Computed values

Crystal & Case & Functional & Remark & Reactive adsorption energy from the gas (negative if exothermic) [eV] \\
\hline
HCl adsorbed on hydroxylated MgO(111), with 13.1 bridging OH per nm² & coverage 1.09 per nm², reacted: split into Cl (unbound) and H (on O), 1 Cl-H bond opened & RPBE-D3//r2SCAN+rVV10 & not checked against measurements; other products may be lower & -1.16 \\
Zr(OiPr)4 adsorbed on α-cristobalite SiO2(101) with 4.9 single silanols per nm² & coverage 0.61 per nm², reacted: ZrC12H29O4 (with H from the surface, on O) & ωB97M-V//r2SCAN+rVV10 & the same calculation in r2SCAN+rVV10 missed its lab check; counts from the monomer, though the vapour can be largely dimers; other products may be lower & -2.17 \\
GaMe3 adsorbed on Si(100)-(2×1), with one H on each dimer atom & coverage 0.85 per nm², reacted: split into GaC2H6 (on Si) and CH3 (on Si), 1 Ga-C bond opened & r2SCAN+rVV10 & not checked against measurements; other products may be lower & -0.64 \\
atomic N on beta-Si3N4(0001) with 6.0 NH2/nm² and 6.0 NH/nm² & coverage 0.67 per nm², reacted: NH (with H from the surface, on N) & ωB97M-V//r2SCAN+rVV10 & not checked against measurements; other products may be lower & -2.63 \\
AlMe3 adsorbed on bare α-Al2O3(0001) & coverage 0.73 per nm², reacted: split into AlCH3 (on O) and 2 × CH3 (on Al), 2 Al-C bonds opened & ωB97M-V//r2SCAN+rVV10 & not checked against measurements; counts from the monomer, though the vapour can be largely dimers; other products may be lower & -4.40 \\
SF4 bound to hydroxylated monoclinic HfO2(-111), areal OH densities: terminal 2.3/nm², bridging 2.3/nm² & coverage 0.76 per nm², reacted: split into SF3 (on O) and F (on Hf), 1 S-F bond opened & rev-vdW-DF2//r2SCAN+rVV10 & not checked against measurements; other products may be lower & -1.40 \\
TiCl4/Si0.5Ge0.5(100)-p(2×2), bare surface, buckled dimers & coverage 0.82 per nm², reacted: split into TiCl3 (on Ge and Si) and Cl (on Si), 1 Ti-Cl bond opened & HSE06-D3//r2SCAN+rVV10 & the same calculation in r2SCAN+rVV10 missed its lab check; one random arrangement of the alloy; other products may be lower & -2.32 \\
SiHCl3 on the bare ruthenium (0001) surface & coverage 0.99 per nm², reacted: split into SiCl2 (on Ru), H (on Ru) and Cl (on Ru), 1 Si-H and 1 Si-Cl bonds opened & vdW-DF2 & the same calculation in r2SCAN+rVV10 missed its lab check; other products may be lower & -2.13 \\
ZnMe2 adsorbed on hydroxylated β-Ga2O3(010), with 5.8 terminal OH and 5.8 bridging OH per nm² & coverage 0.73 per nm², reacted: split into ZnCH3 (on O) and CH3 (on Ga), 1 Zn-C bond opened & r2SCAN+rVV10 & not checked against measurements; other products may be lower & -1.43 \\
HBr adsorbed on hydroxylated monoclinic ZrO2(-111), with 4.5 bridging OH per nm² & coverage 0.75 per nm², reacted: split into Br (on Zr) and H (on O), 1 Br-H bond opened & rev-vdW-DF2//r2SCAN+rVV10 & not checked against measurements; other products may be lower & -1.71 \\
AlMe3 adsorbed on Ge(100)-(2×1), with one SH and one H on each dimer, and every SH on the same side of the row & coverage 0.78 per nm², reacted: split into AlC2H7S (with SH from the surface, unbound) and CH3 (on Ge), 1 Al-C bond opened & rev-vdW-DF2//r2SCAN+rVV10 & not checked against measurements; counts from the monomer, though the vapour can be largely dimers; other products may be lower & -0.86 \\
EtSH adsorbed on Mo(110), with half a layer of O in threefold hollows (2×1) & coverage 0.89 per nm², reacted: split into C2H5S (on Mo) and H (on Mo), 1 S-H bond opened & vdW-DF2 & not checked against measurements; other products may be lower & -1.42 \\
I2 adsorbed on bare Cu(111) & coverage 1.14 per nm², reacted: split into 2 × I (on Cu), 1 I-I bond opened & RPBE & the same calculation in r2SCAN+rVV10 missed its lab check & -2.64 \\
Br2 adsorbed on Ir(111)-(2×2)-O with 0.25 ML O in fcc hollows & coverage 0.98 per nm², reacted: split into 2 × Br (on Ir), 1 Br-Br bond opened & r2SCAN+rVV10 & not checked against measurements; other products may be lower & -3.25 \\
SiH2 on the bare tungsten (110) surface & coverage 0.88 per nm², reacted: split into Si (on W) and 2 × H (on W), 2 Si-H bonds opened & vdW-DF2 & the same calculation in r2SCAN+rVV10 missed its lab check; other products may be lower & -4.03 \\
H2O/θ-TaN(0001), bare Ta termination & coverage 1.12 per nm², reacted: split into O (on Ta) and 2 × H (on Ta), 2 O-H bonds opened & vdW-DF2 & the same calculation in r2SCAN+rVV10 missed its lab check; the surface is metastable, as it has a lower form; other products may be lower & -5.10 \\
DMAS on bare Pd(111) & coverage 0.95 per nm², reacted: split into SiC2H7N (on Pd) and 2 × H (on Pd), 2 Si-H bonds opened & r2SCAN+rVV10 & this method missed its lab check & -3.96 \\
Br2/TiN(100), clean surface & coverage 0.86 per nm², reacted: split into 2 × Br (on Ti), 1 Br-Br bond opened & r2SCAN+rVV10 & this method missed its lab check & -5.03 \\
XeF2 on unpassivated amorphous InGaZnO4 & coverage 0.86 per nm², reacted: split into Xe (on Zn) and 2 × F (on Ga), 2 Xe-F bonds opened & ωB97M-V//r2SCAN+rVV10 & not checked against measurements; one small patch, and a learned potential made the glass; other products may be lower & -3.23 \\
AlMe2Cl adsorbed on fluorinated wurtzite ZnO(0001), with 5.6 bridging F per nm² & coverage 0.92 per nm², reacted: split into AlC2H6 (on F and Zn) and Cl (on Zn), 1 Al-Cl bond opened & rev-vdW-DF2//r2SCAN+rVV10 & not checked against measurements; the slab has an unscreened polarization field; counts from the monomer, though the vapour can be largely dimers; other products may be lower & -3.11 \\
TMIn precursor adsorbed on a bare (110)-oriented RuAl substrate & coverage 1.00 per nm², reacted: split into InCH3 (on Al and Ru) and 2 × CH3 (on Al and Ru), 2 In-C bonds opened & r2SCAN+rVV10 & this method missed its lab check; other products may be lower & -3.69 \\